* Al7P4As3 (space group R3m), R3m order with 14% unlike pairs: GFN1-xTB (tight binding) (remark: doubtful: it includes the strain energy of another functional's geometry) relative energy taking the R3m atomic ordering with 43% unlike-species pairs as zero 10.94 meV/atom